tetragonal Pt$_{4}$S$_{3}$O (space group I$\bar{4}$2m, #121) by DFT-r2SCAN -> volume 17.1 A^3/atom